[r2SCAN ΔSCF on r2SCAN+rVV10 geometries] adsorbate-free Mo (110) facet, Si atom (bonded to N and 3 C) of intact adsorbed SiMe3(NEt2), at a coverage of 0.89/nm² (remark: its lab check passed, but had no case like this; the hole is probably overscreened in this small cell): binding energy of the Si 2p3/2 photoemission line (zero at the Fermi level, calibrated using one measured line) = 101.37 eV
[B2GP-PLYP-D3(BJ)//ωB97X-D3(BJ)] gaseous WF5(OtBu), name: (tert-butoxo)pentafluorotungsten (remark: not checked against measurements; the ion is at best metastable): ionization energy (adiabatic) = 10.53 eV
[PBE0-D3(BJ) on r2SCAN+rVV10 geometries] a-GeS₂, one H2 molecule, at one supercell's bottleneck, with a closest H–S contact of 2.48 Å and its centre 2.47 Å from the nearest atom of the empty host (remark: not checked against measurements; a learned potential made the glass): percolation barrier for permeation through the glass, measured from the free gas = 0.16 eV, activation energy for diffusion, from the most stable site to the top of the easiest path through the glass = 0.31 eV
[PBE0-D3(BJ)] gaseous [InHMe2]2: dipole moment = 0.01 D, HOMO level = -7.29 eV, calculated H-L gap = 6.86 eV, vibrational zero-point energy = 409.2 kJ/mol, absolute entropy at 298 K (standard state) = 491 J/(mol K), harmonic frequency of the mode with the highest IR intensity = 1162 1/cm
[r2SCAN meta-GGA] interstitial B in a stack of monoclinic ZrO2(010) between TiN(001) electrodes with 5.5 more O per nm², 1.2 Å from the electrode's outer plane at interface 1, 9.2×10¹³ per cm² (remark: one site in one model; includes a wider rearrangement of the stack; only its sign was checked against measurements): electron barrier shift (positive for an increase in effective work function) = -0.14 eV
[ωB97M-V//r2SCAN+rVV10] amorphous SiO₂ with 4.1 OH per 100 Å² of surface, reaction [C4H12NSi]* + Mo(cht)(CO)3 → [C4H12NSi]Mo(cht)(CO)2* + CO (Mo(cht)(CO)3 = tricarbonyl(cycloheptatriene)molybdenum) at a full inhibitor layer of bis(dimethylamino)dimethylsilane (bound by SiMe2(NMe2)2 + H* → SiC4H12N* + C2H7N; 2.1 per nm²), cell footprint 1.45 nm² (remark: not checked against measurements; from a constrained structure, not a true saddle; one patch of a glass that a learned potential made; the reference layer relaxed to a lower form; the slab has a lower form): E_TS relative to the separated reactants = 0.38 eV, activation energy E_a referenced to the adsorbed state = 1.30 eV
[DFT-LDA] Hf₀.₅Zr₀.₅O₂, tetragonal, S.G. P42/nmc, cation sites 9.38% Y and 9.38% P, stress-free, Hf₁₃Zr₁₃Y₃P₃O₆₄ SQS supercell, one configuration (remark: the same calculation in r2SCAN+rVV10 missed its lab check; a more distorted form of the stress-free monoclinic phase is lower; the tetragonal cell is distorted, and is tetragonal only on average): energy relative to the m-phase = -122.8 meV per formula unit
[r2SCAN on r2SCAN+rVV10 geometries] a free-standing (111) film of 5 cation layers cut from cubic P-43m HfO2, with 1 HF taken up on each face per 44 Å² cell (remark: not checked against measurements; the film left that phase as it relaxed, and what it became depends on the search; sensitive to the arrangement of H): magnitude of the vacuum potential step across the slab = 0.00 eV
[RPBE//rev-vdW-DF2] CuI in P6₃mc, #186 (remark: not checked against measurements): enthalpy of formation at 298 K from solid Cu and I2 gas at 1 bar (harmonic approximation) = -0.143 eV/atom
[HSE06 on r2SCAN geometries] amorphous InGaZnO₄, Zn atom (bonded to 5 O; 3.89 Å from the defect) at an O vacancy (charge 0; the missing O was bonded to 1 In, 1 Ga and 2 Zn; nearest metals Zn at 1.5 Å, Ga at 2.0 Å, Zn at 2.3 Å, In at 2.9 Å and Ga at 3.3 Å) (remark: such values missed their lab check; a learned potential made the glass): ⁶⁷Zn quadrupole coupling constant (C_Q) = 13.8 MHz
[B3LYP-D4/C-PCM] the aqueous cleavage of the Si-O bond of Si(OH)3-OGa(OH)2(H2O) (a cluster model of a silicate of Ga) by acid hydrolysis with H3O⁺, 3 further explicit waters, etchant at 1 mol/L, associative path (remark: this method missed its lab check; the metal has fewer neighbors than in many solids, so may react far more easily than its film; the metal may hold too few waters; forms with a further bridge, which can be much lower, were left out): rise in G at 25 °C evaluated between the same two points as the ωB97M-V barrier = 80.9 kJ/mol
[r2SCAN+rVV10//rev-vdW-DF2] adsorbed N atom on γ-TiAl(110) with Al termination (remark: the same calculation in rev-vdW-DF2 missed its lab check; the slab's lower magnetic state isn't used): ΔE_form (ref. NH₃(g) and H₂(g)) = -1.25 eV